{"compound": "Cu3Te2", "space_group": "R32", "system": "on the lattice of Pd3Te2", "method": "r2SCAN", "resistivity times mean free path, ρλ (along c) [10⁻¹⁶ Ω m²]": 12.61}